Simulation summary

At the HSE06 level, Mg on Ge's site in MgGeAs2 [I-42d] (remark: further charges may be stable) shows a PL band width W(300 K) for electron capture by the -1 state of 0.22 eV.

At the r²SCAN with HSE06 band edges level, F replacing Se in OsSbSe [P21/c, #14] shows a PL band width W(300 K) for electron capture by the 0 state of 0.27 eV.

According to r²SCAN with HSE06 band edges, antisite Mo on the Lu sublattice in lutetium molybdate [Pbcn, #60] has a PL band width W(300 K) for electron capture by the +2 state of 0.62 eV.

At the r²SCAN with HSE06 band edges level, Ga replacing Ti in barium hexafluorotitanate [R-3m, #166] (remark: further charges may be stable) shows a PL band width W(300 K) for electron capture by the 0 state of 0.96 eV.